First-principles data

compound & symmetry & functional & remark & result \\
\hline
F$_{6}$SnZr & No. 13 & r2SCAN+rVV10 & - & elastic constant (C46) -2.1 GPa \\
BaCuRhZn & No. 160 & r²SCAN & - & nearest neighbours (Rh–Zn) 2.53 Å; nearest neighbours (Cu–Zn) 2.54 Å; nearest neighbours (Ba–Cu) 3.02 Å \\
FeOsTe$_{4}$ & No. 10 & r²SCAN & - & mean Bader basin volume (Fe) 12.4 Å³; mean Bader basin volume (Os) 19.4 Å³; mean Bader basin volume (Te) 25.5 Å³ \\
MgIn8Ga6 & R-3 & r²SCAN & - & electrons per atom (filled shells, In 5s) 1.1; band centre from the Fermi level (filled shells, In 5s) -5.09 eV; electrons per atom (filled shells, In 5p) 1.7; band centre from the Fermi level (filled shells, In 5p) -3.66 eV; electrons per atom (filled shells, Ga 4s) 1.3; band centre from the Fermi level (filled shells, Ga 4s) -5.82 eV \\
C$_{6}$H$_{14}$Cl$_{2}$N$_{2}$O$_{2}$Zn & No. 2 & r2SCAN+rVV10 & - & electrons per atom (filled shells, N 2p) 3.4; band centre from the valence band top (filled shells, N 2p) -4.54 eV; electrons per atom (filled shells, H 1s) 0.6; band centre from the valence band top (filled shells, H 1s) -4.27 eV; electrons per atom (filled shells, Zn 3d) 10; band centre from the valence band top (filled shells, Zn 3d) -4.86 eV \\
AgAsOTh & No. 129 & r2SCAN shifted to the HSE06 gap & - & computed onset above band gap 0.31 eV; onset of direct absorption at 10 per μm 2.22 eV; direct absorption at 589 nm 5.2 per μm; efficiency of an ideal solar cell 0.5 μm thick by direct absorption 8.8 % \\
PdSc7Br12 & R-3 & r2SCAN+rVV10 & - & net magnetic moment 0.05 μB per atom \\
NbO$_{4}$V & No. 20 & r2SCAN+U & - & energy above hull 62 meV/atom; density 4.70 g/cm³ \\
M′-O$_{4}$SmTa & - & r2SCAN shifted to the HSE06 gap & 4f levels left out & onset of direct absorption at 1 per μm 6.05 eV; computed onset above band gap 0.42 eV; onset of direct absorption at 10 per μm 6.29 eV; direct absorption at 589 nm 0.00 per μm; efficiency of an ideal solar cell 0.5 μm thick by direct absorption 0.0 % \\
CrPd3Pt4 & I4/mmm & r²SCAN & - & nearest neighbours (Cr–Pt) 2.72 Å; nearest neighbours (Pd–Pt) 2.72 Å; nearest neighbours (Pd–Pd) 2.76 Å \\
O$_{3}$P$_{2}$ & No. 4 & r2SCAN+rVV10 & - & elastic constant (C44) 15.1 GPa; elastic constant (C55) 12.6 GPa; elastic constant (C66) 39.5 GPa; elastic constant (C15) -1.9 GPa; elastic constant (C25) 5.2 GPa; elastic constant (C35) -1.6 GPa \\
In$_{3}$La$_{3}$Pb$_{2}$Rh & No. 189 & r²SCAN & - & field gradient Vzz (In) -14.4 ×10²¹ V/m²; field gradient's asymmetry (In) 0.09; quadrupole coupling size (In) 268 MHz; highest NQR line (In) 44.6 MHz; field gradient Vzz (Pb) -44.8 ×10²¹ V/m²; field gradient's asymmetry (Pb) 0.00 \\
CdSnTe$_{4}$Tl$_{2}$ & No. 121 & r2SCAN with spin–orbit coupling & - & r2SCAN gap with the coupling 0.48 eV \\
Ni2RhSe6 & C2/m & r2SCAN+rVV10 & - & states at the Fermi level per eV per atom of its element (Ni 3d) 0.17; states at the Fermi level per eV per atom of its element (Rh 4d) 0.24; states at the Fermi level per eV per atom of its element (Se 4p) 0.25 \\
S$_{4}$ScY$_{4}$ & No. 87 & r²SCAN & - & mean Bader charge (Y) 1.49 e; mean Bader charge (Sc) 1.16 e; mean Bader charge (S) -1.78 e \\
Cl$_{4}$SW & No. 2 & HSE06 & - & computed band gap 2.76 eV \\
Al$_{2}$Au$_{4}$CaZn & No. 166 & r²SCAN & - & absorption of a small sphere in water (400 to 700 nm) 18 μm²/μm³; absorption of a small sphere in water (700 to 1350 nm) 2.6 μm²/μm³ \\
HoO$_{7}$Si$_{2}$Tb & No. 5 & r²SCAN & - & formation energy -3.52 eV per atom \\
Cu$_{9}$Gd$_{2}$Mn$_{3}$P$_{7}$ & No. 174 & r²SCAN & - & absorption of a small sphere in water (400 to 700 nm) 12 μm²/μm³; absorption of a small sphere in water (700 to 1350 nm) 3.2 μm²/μm³ \\
Hf2BCl2 & R-3m & r2SCAN+rVV10 & - & permittivity at 633 nm (ε1) 3.0; permittivity at 633 nm (ε2) 4.7 \\
Ta$_{4}$Ti$_{2}$V & No. 2 & r²SCAN & - & states at the Fermi level per eV per atom of its element (Ti 3d) 1.20; states at the Fermi level per eV per atom of its element (Ta 5d) 0.86; states at the Fermi level per eV per atom of its element (V 3d) 0.85 \\
AuGa$_{3}$Mg & No. 11 & r²SCAN & - & nearest neighbours (Ga–Ga) 2.51 Å; nearest neighbours (Au–Ga) 2.58 Å; nearest neighbours (Mg–Au) 2.83 Å \\
CoMgO$_{7}$P$_{2}$ & No. 5 & r2SCAN+U & - & mean spins with what they induce (Co) 3 μB \\
Sr6Rh2Pd & P-31m & r²SCAN & - & mean Bader charge (Sr) 1.13 e; mean Bader charge (Rh) -2.30 e; mean Bader charge (Pd) -2.20 e \\
Br$_{6}$MgV$_{2}$ & No. 12 & r2SCAN+U+rVV10 & - & hole mass (along b) 4.0 m_e; hole mass (at 2° from a) 6.7 m_e; hole mass (at 2° from the normal to the ab plane) 25 m_e \\
Al$_{2}$Pt$_{3}$Sc & No. 194 & r²SCAN & - & states at the Fermi level 0.24 per eV per atom \\
CrGaS$_{3}$ & No. 15 & r²SCAN & - & computed least direct gap 1.29 eV \\
AgFePd$_{2}$ & No. 123 & r²SCAN & - & interband ε2 (3 eV) 13; interband ε2 (5 eV) 4.2 \\
ScTaFe2 & P4/mmm & r²SCAN & - & quadrupole coupling size (Ta) 638 MHz; highest NQR line (Ta) 136 MHz; field gradient Vzz (Fe) -0.33 ×10²¹ V/m²; field gradient's asymmetry (Fe) 0.48 \\
La2AuTe & R-3m & r2SCAN+rVV10 & - & mean Bader basin volume (La) 24.1 Å³; mean Bader basin volume (Au) 38.2 Å³; mean Bader basin volume (Te) 41.9 Å³ \\
CuPdPtZn & No. 216 & r²SCAN & - & permittivity at 633 nm (ε1) -7.3; permittivity at 633 nm (ε2) 19 \\
HfO$_{6}$RaTe & No. 163 & r2SCAN with spin–orbit coupling & - & valence spin splitting 0.00 meV; valence spin splitting coefficient α 0.00 eV Å; conduction spin splitting 0.00 meV; conduction spin splitting coefficient α 0.00 eV Å \\